{"compound": "(11-20)-oriented LaNbSi3 surface", "space_group": "P63/mmc", "system": "6.2 Å slab", "method": "r²SCAN", "near-Fermi-level density of states (DOS, window half-width ≈ 0.2 eV) [states/eV per atom]": 0.596}
{"compound": "(101)-oriented Ir2MgTi2 surface", "space_group": "P4/mbm", "system": "10.9 Å slab", "method": "GGA-PBEsol", "near-Fermi-level density of states (DOS, window half-width ≈ 0.2 eV) [states/eV per atom]": 0.759}